Computed values

formula	symmetry	theory	result
rhombohedral Sr₂NH	No. 166	r2SCAN+rVV10	pressure coefficient of the mean refractive index 15.55 10⁻³ per GPa; maximum stress-optic constant C 13 per TPa; maximum M_2 (longitudinal acoustic mode) 22.76 10⁻¹⁵ s³/kg; largest Brillouin scattering figure of merit n⁷p²/ρv 718 10⁻⁹ m² s/kg
rhombohedral rubidium tin oxide Rb₂Sn₂O₃	No. 166	r2SCAN+rVV10	pressure coefficient of the mean refractive index 30.83 10⁻³ per GPa; maximum stress-optic constant C 27.9 per TPa; maximum M_2 (longitudinal acoustic mode) 69.59 10⁻¹⁵ s³/kg; largest Brillouin scattering figure of merit n⁷p²/ρv 1544.2 10⁻⁹ m² s/kg
CsHI2	I4/mcm	r²SCAN	pressure coefficient of the mean refractive index 78.10 10⁻³ per GPa; maximum stress-optic constant C 55.4 per TPa; maximum M_2 (longitudinal acoustic mode) 112.75 10⁻¹⁵ s³/kg; largest Brillouin scattering figure of merit n⁷p²/ρv 829.7 10⁻⁹ m² s/kg
spinel In₂HgS₄	-	r²SCAN	pressure coefficient of the mean refractive index -16.15 10⁻³ per GPa; maximum stress-optic constant C 39.14 per TPa; maximum M_2 (longitudinal acoustic mode) 35.23 10⁻¹⁵ s³/kg; largest Brillouin scattering figure of merit n⁷p²/ρv 483.3 10⁻⁹ m² s/kg
tetragonal SrHBr	No. 129	r2SCAN+rVV10	pressure coefficient of the mean refractive index 13.31 10⁻³ per GPa; maximum stress-optic constant C 3.05 per TPa; maximum M_2 (longitudinal acoustic mode) 9.90 10⁻¹⁵ s³/kg; largest Brillouin scattering figure of merit n⁷p²/ρv 156.3 10⁻⁹ m² s/kg
trigonal BiRb₂S₂F	No. 164	r2SCAN+rVV10	pressure coefficient of the mean refractive index 8.62 10⁻³ per GPa; maximum stress-optic constant C 41.8 per TPa; maximum M_2 (longitudinal acoustic mode) 10.65 10⁻¹⁵ s³/kg; largest Brillouin scattering figure of merit n⁷p²/ρv 362 10⁻⁹ m² s/kg
monoclinic barium palladium hydride Ba₂PdH₆	No. 12	r2SCAN+rVV10	pressure coefficient of the mean refractive index 28.19 10⁻³ per GPa; maximum M_2 (longitudinal acoustic mode) 52.15 10⁻¹⁵ s³/kg; largest Brillouin scattering figure of merit n⁷p²/ρv 803 10⁻⁹ m² s/kg
orthorhombic K₂SiP₂	No. 72	r2SCAN+rVV10	pressure coefficient of the mean refractive index 11.94 10⁻³ per GPa; maximum stress-optic constant C 28.46 per TPa; maximum M_2 (longitudinal acoustic mode) 18 10⁻¹⁵ s³/kg; largest Brillouin scattering figure of merit n⁷p²/ρv 978.3 10⁻⁹ m² s/kg